Compound & Space group & Case & Method & Remark & Net spin on the atom (in its Voronoi cell) [electrons] \\
\hline
4H-SiC & - & interstitial C complexed with a vanadium-on-Si substitution, 4H polytype, charge 0, spin 1/2, on the quasi-cubic site of Si, about Cs symmetry, nucleus: Si with 4 C at 1.85 to 1.89 Å, 3.33 Å from the atom with the most spin, mean of 2 alike & r²SCAN on HSE06 geometries & - & 0.037 \\
HfO$_{2}$ & #29 & Y-on-Hf substitution complexed with a Ta-on-Hf substitution, charge +1, spin 1/2, about C1 symmetry, nucleus: Hf with 7 O at 2.08 to 2.25 Å, 2.11 Å from the atom with the most spin & PBEsol on HSE06 geometries & the electron may be partly the host's own & -0.008 \\
Si & - & interstitial Cl, charge 0, spin 1/2, about C2 symmetry, nucleus: Si with 4 Si at 2.35 to 2.36 Å, 3.25 Å from the atom with the most spin, mean of 2 alike & PBEsol on HSE06 geometries & the cell is far too small for this state; sensitive to the k-mesh & 0.010 \\
ordered Hf$_{0.5}$Zr$_{0.5}$O$_{2}$ & #7 & Co-on-Hf substitution, polar orthorhombic phase, Hf and Zr in alternate (001) planes, charge -2, spin 3/2, about C1 symmetry, nucleus: Co with 6 O at 2.08 to 2.28 Å, part of the defect and with the most spin & r²SCAN on HSE06 geometries & - & 2.707 \\